Calculated properties

LAK on r2SCAN geometries predicts that an O atom (bonded to 1 In, 1 Ga and 1 Zn; 2.44 Å from the defect) at interstitial H (charge -1; as H on metal; nearest metals Ga at 1.6 Å, Ga at 1.8 Å, Ga at 2.8 Å, In at 3.0 Å and Ga at 3.2 Å) in amorphous multicomponent oxide with In, Ga and Zn cations in a mole ratio of 1:2:1 (remark: such values missed their lab check; a learned potential made the glass; usually not the lowest form at this charge) has a quadrupole coupling C_Q of ¹⁷O of 5.29 MHz.

r2SCAN+rVV10 predicts that a slab model of the orthorhombic Pca21 ZrO2 (101) surface (free-standing, 8 cation layers) (bulk P along [001], NH3 surface density of 3 per 37 Å² on each of the two faces) (remark: not checked against measurements; includes the effect of the field from its faces' net charge; it may have no barrier to the lower form; only metastable) has an energy above the lowest structure found for this film of 48 meV per cation.

hybrid DFT (HSE06) gives Zr on Y's site next to interstitial O in cubic Y2O3 in Ia-3 (charge 0, spin 1/2, on the Y site with 6 O at a mean 2.28 Å, about C1 symmetry) (remark: this charge is never the stable one) a net spin on all the O atoms of 1.01 electrons, a net spin on all the Y atoms of 0.00 electrons and a net spin on all the Zr atoms of -0.02 electrons.

r2SCAN-D4/SMD//B3LYP-D4 with 12 explicit outer waters gives the aqueous equilibrium [Cu(NO3)2(H2O)2]⁻ + NO3⁻ ⇌ [Cu(NO3)3(H2O)]²⁻ + H2O (ligand, in any protonation state: nitrate) (remark: the same calculation in ωB97M-V/SMD missed its lab check; the method's mean absolute error on like measurements is 2.9 log units) a log10 of the binding constant at 25 °C of 0.8.

binary-encounter-Bethe (BEB) theory on G0W0 levels//ωB97X-D3(BJ) predicts that gaseous Mo(CO)2(PF3) (name: dicarbonyl(trifluorophosphine)molybdenum) (remark: not checked against measurements) has a peak total electron-impact ionization cross section of 18.7 Å² and an electron energy at the peak of the ionization cross section of 88 eV.

DFT (r2SCAN) gives CdTe (F-43m) at a substitutional P doping level of 4.5×10²⁰ cm⁻³ (Te-site dopant fraction x = 3.12%) (neutral dopant in a periodic supercell, lattice parameters fixed at undoped r2SCAN+rVV10 values, -43m site symmetry) (remark: not checked against measurements) a mean nearest-neighbor distance of P of 2.506 Å, a displacement of P from the lattice site of 0.00 Å and a mean nearest-neighbor distance of the replaced atom in the undoped host of 2.822 Å.

LAK on r2SCAN geometries predicts that In2O3:P (Ia-3, 6.25% of In sites, [P] = 1.9×10²¹ cm⁻³) (charge-neutral periodic doping, site bonded to 6 oxygen atoms, cell fixed to the undoped r2SCAN lattice, dopant site symmetry 2, no spin-orbit interaction) (remark: not checked against measurements; the host is distorted throughout the cell) has a Fermi level above the conduction band edge (undoped host with as many electrons in rigid bands) of 2.274 eV and a density of states at the Fermi level (undoped host with as many electrons in rigid bands) of 3.8e+21 per eV per cm³.

PBE0-D3(BJ)/SMD//B3LYP-D4 gives F⁻-mediated splitting of AlF2(H2O)-NHAl(OH)2(H2O) (AlN model cluster) at its Al–N bond under aqueous conditions (3 additional explicit water molecules, 1 M etchant, pathway in which the metal first binds the incoming group) (remark: this method missed its lab check; includes the metal's uptake of water; the metal may hold too few waters; forms with a further bridge, which can be much lower, were left out) a Gibbs energy of the reactant complex relative to the separated reactants (25 °C) of -7.6 kJ/mol, a Gibbs energy of the first transition state relative to the separated reactants (Al-F forms and 2 H transfers, 25 °C) of 14.4 kJ/mol, a Gibbs energy of the intermediate relative to the separated reactants (with the bond whole and a new group other than water on the metal, 25 °C) of -26.1 kJ/mol, a Gibbs energy of the second transition state relative to the separated reactants (Al-N breaks, 25 °C) of 14.8 kJ/mol and a Gibbs energy of the product complex relative to the separated reactants (25 °C) of -72.5 kJ/mol.

DFT (r2SCAN) gives an O atom (bonded to 3 In; 2.64 Å from the defect) at interstitial H (charge -1; as H on metal; nearest metals In at 1.8 Å, In at 1.9 Å, In at 3.0 Å, In at 3.5 Å and Zn at 3.6 Å) in amorphous In-Zn-O with In:Zn = 5:1 (remark: not checked against measurements; a learned potential made the glass; usually not the lowest form at this charge; without the cell's charged background, about 0.2 eV higher per unit of positive charge; with the core hole its sign may differ) an initial-state O 1s binding-energy shift (relative to its element's mean in the defect-free film) of -0.47 eV and an initial-state O 1s binding-energy shift (relative to the same atom without the defect) of -0.10 eV.

PBEsol ΔSCF on r2SCAN+rVV10 geometries predicts that a surface Ti atom (bonded to 5 O, and to C of the adsorbate; 1.5 Å below the adsorbate-free surface's top heavy atom) beside intact adsorbed 1,3-dimethylimidazol-2-ylidene on hydroxyl-covered anatase TiO2(001) with a terminal OH density of 4.7 × 10¹⁴ cm⁻² (surface concentration Γ = 0.78 nm⁻²) (remark: the real surface's full reconstruction is left out; its calibration, in a metal, may not carry over; at best metastable, as a reacted form is lower; less sure for a transition metal in a compound) has a core-level Ti 2p3/2 binding energy (from the vacuum level of the adsorbate-free surface, calibrated to one measured line) of 462.89 eV.

HSE06 on r2SCAN geometries gives ZnTe (F-43m) with Al on 6.25% of the Zn sites (1.1×10²¹ cm⁻³) (periodic array of neutral dopants, at the undoped r2SCAN+rVV10 lattice, no spin-orbit coupling) (remark: not checked against measurements) a Fermi level above the conduction band edge (undoped host with as many electrons in rigid bands) of 0.731 eV and a density of states at the Fermi level (undoped host with as many electrons in rigid bands) of 7.1e+21 per eV per cm³.

rev-vdW-DF2 predicts that the reaction CH3OH* → CH2OH* + H* on Rh(111) precovered with 1.9 acac per nm² (1.57 nm² cell, acac: acetylacetonate) (remark: this method missed its lab check on clean surfaces' barriers; the barrier may be too high, as the path starts above the reactants' lowest state; any barrier to entering the layer is left out) has an energy of the transition state relative to the gas-phase reactant of -0.18 eV.